Calculated properties

According to HSE06-D3(BJ)//r2SCAN+rVV10, the etch step (*O)3Si(OCH3) + H2O(g) → (*O)3Si(OH) + CH3OH(g) (H2O replacing OCH3) on α-cristobalite SiO2(101) with 4.9 OCH3 per nm² (1.63 nm² cell) has a calculated E_g of the thin slab before reaction, surface states included of 6.95 eV, a slab valence band maximum (VBM) including surface states, relative to vacuum, before reaction of -7.59 eV, an E_LUMO − E_vac of the slab before reaction of -0.64 eV, a calculated E_gap (thin slab, incl. surface states, TS) of 6.80 eV, a calculated gap between the highest occupied and lowest unoccupied levels of the thin slab, surface states included, after the step and loss of any gaseous product of 7.01 eV and a vacuum-referenced energy of the slab's highest occupied state after reaction and desorption of any volatile product of -7.69 eV.